DFT-HSE06 run on β-Ga₂O₃ (C2/m), complex formed by an O self-interstitial and an O self-interstitial, charge -1, spin 1/2, about Ci symmetry, nucleus: Ga with 4 O at 1.84 to 1.88 Å, 2.48 Å from the atom with the most spin, mean of 2 alike (remark: this charge is never the stable one) finished: nuclear quadrupole coupling constant (NQCC) of gallium-69 = -14.2 MHz, EFG asymmetry parameter η = 0.84, ∫(ρ↑ − ρ↓) dV over the atom's Voronoi cell = 0.000 electrons, s-projected spin magnetization within the atom's PAW sphere = -0.001 electrons, integrated p spin density inside the atomic PAW sphere = -0.001 electrons, d contribution to the site's PAW-sphere spin magnetisation = 0.001 electrons
DD-PBE0 on HSE06 geometries run on wurtzite GaN (P6₃mc), complex formed by a H interstitial defect and a F interstitial defect, charge +1, spin 1/2, about C1 symmetry, nucleus: Ga with 4 N at 1.90 to 1.94 Å, 1.9 Å from the atom with the most spin (remark: a lower, rearranged state exists) finished: nuclear quadrupole coupling constant (NQCC) of gallium-69 = 28.3 MHz, ∫(ρ↑ − ρ↓) dV over the atom's Voronoi cell = -0.002 electrons